Calculations on Zr3IBr7 in P3m1 with r2SCAN+rVV10 shifted to the HSE06 gap yield a calculated onset above band gap of 0.18 eV, an onset of direct absorption at 10 per μm of 2.73 eV, a direct absorption at 589 nm of 4.5 per μm and an efficiency of an ideal solar cell 0.5 μm thick by direct absorption of 25.4 %. Calculations on WFe₂Li₄TeO₁₂ in No. 1 with r2SCAN+U shifted to the HSE06 gap yield a calculated onset above band gap of 0.15 eV, an onset of direct absorption at 10 per μm of 1.92 eV, a direct absorption at 589 nm of 17 per μm and an efficiency of an ideal solar cell 0.5 μm thick by direct absorption of 27.7 %. With r2SCAN shifted to the HSE06 gap, we obtain for TcOF₂ in No. 52 a calculated onset above band gap of 0.16 eV, an onset of direct absorption at 10 per μm of 3.29 eV, a direct absorption at 589 nm of 0.00 per μm and an efficiency of an ideal solar cell 0.5 μm thick by direct absorption of 8.6 %. Calculations on Zn₃AsI₃ in No. 6 with r2SCAN+rVV10 shifted to the HSE06 gap yield a calculated onset above band gap of 0.15 eV, an onset of direct absorption at 10 per μm of 3.53 eV, a direct absorption at 589 nm of 0.00 per μm and an efficiency of an ideal solar cell 0.5 μm thick by direct absorption of 9.7 %.